Q: What does r²SCAN give for tetragonal Sr2PdAu3Ge4 (space group P-4m2)?
A: The ε2 at 0.5 eV excluding the intraband (Drude) term is 62, the ε2 at 0.75 eV excluding the intraband (Drude) term is 40, the ε2 at 1 eV excluding the intraband (Drude) term is 30, the ε2 at 1.25 eV excluding the intraband (Drude) term is 23, the ε2 at 1.5 eV excluding the intraband (Drude) term is 15 and the ε2 at 2 eV excluding the intraband (Drude) term is 9.9.

Task: estimate the r²SCAN result for rhombohedral BaPdCuIn (space group R3m).
Answer: ε2 at 3 eV excluding the intraband (Drude) term 4.6 and ε2 at 5 eV excluding the intraband (Drude) term 3.5

Task: estimate the r²SCAN result for orthorhombic MnNiPdPt (space group Pmmm).
Answer: ε2 at 3 eV excluding the intraband (Drude) term 15 and ε2 at 5 eV excluding the intraband (Drude) term 5.3

Q: What does r²SCAN give for orthorhombic SrCaGa4 (space group Imm2)?
A: The ε2 at 0.5 eV excluding the intraband (Drude) term is 23, the ε2 at 0.75 eV excluding the intraband (Drude) term is 25, the ε2 at 1 eV excluding the intraband (Drude) term is 25, the ε2 at 1.25 eV excluding the intraband (Drude) term is 28, the ε2 at 1.5 eV excluding the intraband (Drude) term is 28 and the ε2 at 2 eV excluding the intraband (Drude) term is 26.

Task: estimate the r²SCAN result for tetragonal Pt6InBi (space group P4/mmm).
Answer: ε2 at 0.5 eV excluding the intraband (Drude) term 18, ε2 at 0.75 eV excluding the intraband (Drude) term 23, ε2 at 1 eV excluding the intraband (Drude) term 29, ε2 at 1.25 eV excluding the intraband (Drude) term 33, ε2 at 1.5 eV excluding the intraband (Drude) term 38 and ε2 at 2 eV excluding the intraband (Drude) term 37

Task: estimate the r²SCAN+rVV10 result for monoclinic La5Se7 (space group C2/m).
Answer: ε2 at 0.5 eV excluding the intraband (Drude) term 3.8, ε2 at 0.75 eV excluding the intraband (Drude) term 4.6, ε2 at 1 eV excluding the intraband (Drude) term 3.4, ε2 at 1.25 eV excluding the intraband (Drude) term 1.1, ε2 at 1.5 eV excluding the intraband (Drude) term 0.57 and ε2 at 2 eV excluding the intraband (Drude) term 0.71

Q: What does r²SCAN give for cubic NbIr7 (space group Fm-3m)?
A: The ε2 at 3 eV excluding the intraband (Drude) term is 27 and the ε2 at 5 eV excluding the intraband (Drude) term is 8.9.

Task: estimate the r²SCAN result for tetragonal SrCu2As2 (space group P4/nmm).
Answer: ε2 at 3 eV excluding the intraband (Drude) term 12 and ε2 at 5 eV excluding the intraband (Drude) term 8.1

Q: What does r²SCAN give for monoclinic Sc6Ge2SiSe3 (space group C2/m)?
A: The ε2 at 0.5 eV excluding the intraband (Drude) term is 13, the ε2 at 0.75 eV excluding the intraband (Drude) term is 15, the ε2 at 1 eV excluding the intraband (Drude) term is 14, the ε2 at 1.25 eV excluding the intraband (Drude) term is 17, the ε2 at 1.5 eV excluding the intraband (Drude) term is 18 and the ε2 at 2 eV excluding the intraband (Drude) term is 13.

Q: What does r²SCAN give for orthorhombic Ca6Zn5Si (space group Cmmm)?
A: The ε2 at 0.5 eV excluding the intraband (Drude) term is 83, the ε2 at 0.75 eV excluding the intraband (Drude) term is 33, the ε2 at 1 eV excluding the intraband (Drude) term is 23, the ε2 at 1.25 eV excluding the intraband (Drude) term is 16, the ε2 at 1.5 eV excluding the intraband (Drude) term is 11 and the ε2 at 2 eV excluding the intraband (Drude) term is 9.6.

Q: What does r²SCAN give for Sr2Ir4Sn3Bi (space group P-4m2)?
A: The ε2 at 3 eV excluding the intraband (Drude) term is 10 and the ε2 at 5 eV excluding the intraband (Drude) term is 6.8.

Q: What does r²SCAN give for tetragonal TaVPt2 (space group P4/mmm)?
A: The ε2 at 0.5 eV excluding the intraband (Drude) term is 36, the ε2 at 0.75 eV excluding the intraband (Drude) term is 41, the ε2 at 1 eV excluding the intraband (Drude) term is 44, the ε2 at 1.25 eV excluding the intraband (Drude) term is 40, the ε2 at 1.5 eV excluding the intraband (Drude) term is 34 and the ε2 at 2 eV excluding the intraband (Drude) term is 28.

Task: estimate the r²SCAN result for IrPtZn4Ge2 (space group P-6m2).
Answer: ε2 at 0.5 eV excluding the intraband (Drude) term 42, ε2 at 0.75 eV excluding the intraband (Drude) term 26, ε2 at 1 eV excluding the intraband (Drude) term 17, ε2 at 1.25 eV excluding the intraband (Drude) term 21, ε2 at 1.5 eV excluding the intraband (Drude) term 18 and ε2 at 2 eV excluding the intraband (Drude) term 18

Task: estimate the r²SCAN result for Cu6InGe (space group Pmm2).
Answer: ε2 at 3 eV excluding the intraband (Drude) term 11 and ε2 at 5 eV excluding the intraband (Drude) term 6.9

Q: What does r²SCAN give for tetragonal Sc5NiRu4 (space group P4/mmm)?
A: The ε2 at 3 eV excluding the intraband (Drude) term is 13 and the ε2 at 5 eV excluding the intraband (Drude) term is 12.

Q: What does r²SCAN give for orthorhombic CaGaP (space group Pnma)?
A: The ε2 at 0.5 eV excluding the intraband (Drude) term is 19, the ε2 at 0.75 eV excluding the intraband (Drude) term is 11, the ε2 at 1 eV excluding the intraband (Drude) term is 5.2, the ε2 at 1.25 eV excluding the intraband (Drude) term is 3.7, the ε2 at 1.5 eV excluding the intraband (Drude) term is 3.3 and the ε2 at 2 eV excluding the intraband (Drude) term is 6.6.

Q: What does r²SCAN give for tetragonal PdZnAl4 (space group I41/amd)?
A: The ε2 at 0.5 eV excluding the intraband (Drude) term is 61, the ε2 at 0.75 eV excluding the intraband (Drude) term is 26, the ε2 at 1 eV excluding the intraband (Drude) term is 11, the ε2 at 1.25 eV excluding the intraband (Drude) term is 6.7, the ε2 at 1.5 eV excluding the intraband (Drude) term is 6.6 and the ε2 at 2 eV excluding the intraband (Drude) term is 8.9.

Task: estimate the r²SCAN result for tetragonal Ba2AgAu4Ge3 (space group P-4m2).
Answer: ε2 at 3 eV excluding the intraband (Drude) term 8.4 and ε2 at 5 eV excluding the intraband (Drude) term 5.8

Q: What does r²SCAN give for orthorhombic SrNi2Ga3 (space group Cmcm)?
A: The ε2 at 0.5 eV excluding the intraband (Drude) term is 84, the ε2 at 0.75 eV excluding the intraband (Drude) term is 39, the ε2 at 1 eV excluding the intraband (Drude) term is 20, the ε2 at 1.25 eV excluding the intraband (Drude) term is 16, the ε2 at 1.5 eV excluding the intraband (Drude) term is 16 and the ε2 at 2 eV excluding the intraband (Drude) term is 15.

Task: estimate the r²SCAN result for monoclinic HfRuGa2 (space group P21/m).
Answer: ε2 at 3 eV excluding the intraband (Drude) term 16 and ε2 at 5 eV excluding the intraband (Drude) term 11

Q: What does r²SCAN give for tetragonal LaAu4Zn2 (space group I4/mmm)?
A: The ε2 at 3 eV excluding the intraband (Drude) term is 11 and the ε2 at 5 eV excluding the intraband (Drude) term is 5.8.

Task: estimate the r²SCAN result for orthorhombic WCrRhIr (space group Pmmm).
Answer: ε2 at 3 eV excluding the intraband (Drude) term 27 and ε2 at 5 eV excluding the intraband (Drude) term 11

Task: estimate the r²SCAN result for monoclinic Y3Al4Sn2 (space group C2/m).
Answer: ε2 at 0.5 eV excluding the intraband (Drude) term 22, ε2 at 0.75 eV excluding the intraband (Drude) term 18, ε2 at 1 eV excluding the intraband (Drude) term 22, ε2 at 1.25 eV excluding the intraband (Drude) term 25, ε2 at 1.5 eV excluding the intraband (Drude) term 28 and ε2 at 2 eV excluding the intraband (Drude) term 26

Task: estimate the r²SCAN result for rhombohedral Sc8PTe3S3 (space group R-3m).
Answer: ε2 at 3 eV excluding the intraband (Drude) term 7.1 and ε2 at 5 eV excluding the intraband (Drude) term 6.6

Q: What does r²SCAN give for tetragonal Zr5Ga (space group P4/mmm)?
A: The ε2 at 3 eV excluding the intraband (Drude) term is 17 and the ε2 at 5 eV excluding the intraband (Drude) term is 7.7.

Task: estimate the r²SCAN result for hexagonal Hf2ZrCu6 (space group P6/mmm).
Answer: ε2 at 3 eV excluding the intraband (Drude) term 12 and ε2 at 5 eV excluding the intraband (Drude) term 5.8

Task: estimate the r²SCAN result for orthorhombic LaY3B24 (space group Cmmm).
Answer: ε2 at 3 eV excluding the intraband (Drude) term 6.6 and ε2 at 5 eV excluding the intraband (Drude) term 8.3

Q: What does r²SCAN give for tetragonal Ru4Rh5 (space group I4/mmm)?
A: The ε2 at 0.5 eV excluding the intraband (Drude) term is 335, the ε2 at 0.75 eV excluding the intraband (Drude) term is 154, the ε2 at 1 eV excluding the intraband (Drude) term is 90, the ε2 at 1.25 eV excluding the intraband (Drude) term is 67, the ε2 at 1.5 eV excluding the intraband (Drude) term is 56 and the ε2 at 2 eV excluding the intraband (Drude) term is 40.

Q: What does r²SCAN give for monoclinic La5Cu2Au5 (space group C2/m)?
A: The ε2 at 3 eV excluding the intraband (Drude) term is 6.8 and the ε2 at 5 eV excluding the intraband (Drude) term is 7.2.

Q: What does r²SCAN give for ScCuIn (space group P-6m2)?
A: The ε2 at 3 eV excluding the intraband (Drude) term is 8.9 and the ε2 at 5 eV excluding the intraband (Drude) term is 11.

Q: What does r²SCAN give for monoclinic Ca2CuGa2 (space group C2/m)?
A: The ε2 at 3 eV excluding the intraband (Drude) term is 6.9 and the ε2 at 5 eV excluding the intraband (Drude) term is 5.2.

Task: estimate the r²SCAN result for orthorhombic La4CoIr (space group Cmmm).
Answer: ε2 at 0.5 eV excluding the intraband (Drude) term 36, ε2 at 0.75 eV excluding the intraband (Drude) term 28, ε2 at 1 eV excluding the intraband (Drude) term 26, ε2 at 1.25 eV excluding the intraband (Drude) term 33, ε2 at 1.5 eV excluding the intraband (Drude) term 33 and ε2 at 2 eV excluding the intraband (Drude) term 18